Simulation summary

Sc3Zn2Al4 (C2/m) / DFT (r2SCAN) / real part of the relative permittivity at 633 nm: 0.71 / imaginary part of the dielectric constant at a wavelength of 633 nm: 16
MgCr3(SO4)3(SeO4)3 (P1) / r²SCAN+U / C45: -1.6 GPa / C46: 1.4 GPa / C56: 7.5 GPa
Sr(NH3)2I2 (C2/m) / r²SCAN+rVV10 / ⟨q_Bader⟩(Sr): 1.59 e / ⟨q_Bader⟩(N): -1.22 e / ⟨q_Bader⟩(H): 0.40 e / ⟨q_Bader⟩(I): -0.76 e
Ca6Co(CN2)2N3 (P21212) / DFT (r2SCAN) / n-type DOS effective mass: 1.4 m₀ / conduction band effective density of states Nc at room temperature: 4.2e+19 cm^-3 / ΔE to next CB (same spin): 0.00 eV / hole mass: 2.2 m₀ / m*_DOS,h: 6.8 m₀ / effective density of states for holes at room temperature: 4.4e+20 cm^-3